Simulation summary

- rhombohedral barium titanate, nickel substituting for barium: r2SCAN net atomic charge of Ni from Bader analysis, defect charge state +2 1.42 e, net atomic charge of Ni from Bader analysis, defect charge state +1 1.32 e, net atomic charge of Ni from Bader analysis, defect charge state -1 0.79 e